{"compound": "cubic ScTi3Co16Au4", "space_group": "P-43m", "method": "SevenNet-0 (machine-learned potential)", "volume [Å³/atom]": 13.1}
{"compound": "Y4BSe3", "space_group": "Cmmm", "method": "PET-OMat-S (machine-learned potential)", "volume [Å³/atom]": 23.1}
{"compound": "tetragonal Sr2IrN2", "space_group": "I4/mmm", "method": "r2SCAN+SOC", "volume [Å³/atom]": 19.1}
{"compound": "monoclinic HfTaNb4B8", "space_group": "C2/m", "method": "DFT-PBEsol", "volume [Å³/atom]": 10.4}
{"compound": "tetragonal ordered Ta3W0.5Mo0.5", "space_group": "I4/mmm", "method": "DFT (r2SCAN)", "volume [Å³/atom]": 17.4}
{"compound": "Ni2Cu5", "space_group": "Immm", "method": "MACE-MPA-0 (machine-learned potential)", "volume [Å³/atom]": 11.7}
{"compound": "BeGeP2", "space_group": "Fdd2", "method": "hybrid DFT (HSE06)", "volume [Å³/atom]": 17.3}
{"compound": "orthorhombic ordered Hf5Zn2Al0.5Ga0.5", "space_group": "Cmmm", "method": "r2SCAN+rVV10", "volume [Å³/atom]": 18.7}
{"compound": "orthorhombic TlFeBr3", "space_group": "Pnma", "method": "SevenNet-0 (machine-learned potential)", "volume [Å³/atom]": 29.3}
{"compound": "tetragonal Ag3Cu", "space_group": "P4/nmm", "method": "DFT-PBEsol", "volume [Å³/atom]": 15.3}
{"compound": "monoclinic Rh2Ni2Cu3", "space_group": "C2/m", "method": "DFT (r2SCAN)", "volume [Å³/atom]": 12.1}
{"compound": "rhombohedral PtAg3", "space_group": "R-3m", "method": "MACE-MPA-0 (machine-learned potential)", "volume [Å³/atom]": 17.1}